Simulation summary

According to r2SCAN+rVV10, a neutral Sn atom on Si's site in H-covered Si(111) (A = 1.15 nm² per surface cell) (remark: this method missed its lab check) has a segregation energy from the eighth atomic layer to the top atomic layer (negative if favourable) of 0.11 eV, a segregation energy from the eighth atomic layer to the second atomic layer (negative if favourable) of -0.04 eV, a segregation energy from the eighth atomic layer to the third atomic layer (negative if favourable) of -0.09 eV and a segregation energy from the eighth atomic layer to the fourth atomic layer (negative if favourable) of -0.02 eV.